First-principles data

r2SCAN run on heavily molybdenum-doped SnO2 (P42/mnm) with 3.12% tin-site substitution (8.6×10²⁰ cm⁻³), periodically doped with neutral impurities, r2SCAN cell parameters from before doping, excluding SOC (remark: the same calculation in HSE06 missed its lab check; dopant states pin the Fermi level, so the carrier count is an estimate) finished: Moss–Burstein shift from rigid-band filling of the pure host to the same electron concentration = 0.340 eV, optical mass m_opt of the unperturbed host bands filled to the same electron concentration = 0.258 m_0, unscreened plasmon energy of the undoped host at matched electron density in the rigid-band approximation (RBA) = 0.678 eV
r2SCAN+rVV10 run on thiophene adsorbed on bare Rh(111), coverage 1.01 per nm², reacted: its S on 2 Rh, 1 of its C on 2 Rh, 3 of its C on 1 Rh, rearranged, and in the adsorbate 1 S-C bond opened (remark: this method missed its lab check; other products may be lower) finished: reactive adsorption energy relative to the gas-phase molecule (negative = exothermic) = -3.65 eV